Calculated properties

N-type carriers in monoclinic SrZrGeO₅ (space group #15) was studied in HSE06 with spin–orbit coupling, where its 900 K Seebeck coefficient when doped to 1e+18 carriers per cubic centimeter equals -556 μV/K, its 900 K Seebeck coefficient when doped to 1e+19 carriers per cubic centimeter equals -359 μV/K, its 900 K Seebeck coefficient when doped to 1e+20 carriers per cubic centimeter equals -175 μV/K and its 900 K Seebeck coefficient when doped to 1e+21 carriers per cubic centimeter equals -55 μV/K. orthorhombic AuF₄ (space group #43) was studied in r2SCAN, where its heat capacity per unit mass at constant volume and 298 K equals 0.382 J/g·K. CaB4O7 (space group Pmn21) was studied in r2SCAN, where its C44 equals 119 GPa, its C55 equals 115 GPa and its C66 equals 104 GPa. Hole carriers in monoclinic Ba₂LaTaO₆ (space group #14) was studied in HSE06 with spin–orbit coupling, where its 900 K Seebeck coefficient when doped to 1e+18 carriers per cubic centimeter equals 872 μV/K, its 900 K Seebeck coefficient when doped to 1e+19 carriers per cubic centimeter equals 673 μV/K, its 900 K Seebeck coefficient when doped to 1e+20 carriers per cubic centimeter equals 475 μV/K and its 900 K Seebeck coefficient when doped to 1e+21 carriers per cubic centimeter equals 279 μV/K.